DFT results

D019 InNi3 | r²SCAN | a-axis length: 5.288 Å | unit cell dimension c: 4.185 Å; vs lab value: a = 5.332, c = 4.234 Å (γ, D0_19)
CoTi3Si2 (Pnnm, no. 58) | GGA-PBEsol | Debye temperature from elastic constants: 610.4 K
α-quartz SiO2, (0001)-oriented surface, 5.5 Å film | r²SCAN+rVV10 | valence band maximum below the vacuum level: 8.60 eV; vs lab value: SiO2 (amorphous): ionisation energy = 9.4 eV
PbB2Se4 (I422, no. 97), P atom occupying a Se lattice site (PSe), 1 in 16 | HSE (remark: doubtful: it includes the strain energy of another functional's geometry) | substitution energy E_sub: 1.66 eV
Zn2SiO4 (I-42d, no. 122), Ni atom occupying a Zn lattice site (NiZn), 1 in 8 | r²SCAN+rVV10 | calculated largest spacing between adjacent energy levels near the Fermi level: 2.106 eV | calculated E_LUMO − E_HOMO: 2.106 eV; vs lab value: undoped Zn2SiO4 (willemite, R-3): band gap = 5.4 eV
ZrZn2F8 (C2/m, no. 12), (110)-oriented surface, 11.2 Å film | vdW-DF3-opt2 | E_vac − E_CBM: 4.41 eV
AlSc6N7 (C2/m, no. 12), (100)-oriented surface, 9.8 Å film | mBEEF | E_vac − E_CBM: 2.60 eV
MnLi2TeO6 (R3, no. 146), Nb atom occupying a Te lattice site (NbTe), 1 in 4 | PBEsol+DMFT | maximum dynamically screened moment of a d shell in the paramagnetic state: 2.957 Bohr magnetons | instantaneous d-shell moment (maximum over sites): 3.160 Bohr magnetons
FeKO3 (R-3m, no. 166) | PET-OMat-S (machine-learned potential) | K_0: 43 GPa
Mg2TaN3 (Cmc21), (100) surface, 5.1 Å film | HSE | valence band maximum below the vacuum level: 5.22 eV
Au8Ir (I4/mmm, no. 139), Cu atom occupying an Au lattice site (CuAu) (next to 11 Au and 1 Ir), 4.17% Cu | GGA-PBEsol | DOS within ~0.4 eV of E_F: 0.550 states/eV per atom
AlFe3 (P63/mmc, no. 194), (0001)-oriented surface, 10.3 Å film | GGA-PBEsol | calculated VBM–CBM gap: 0.00 eV; vs lab value: bulk AlFe3 (Fm-3m): band gap = 0 eV (metallic, no gap)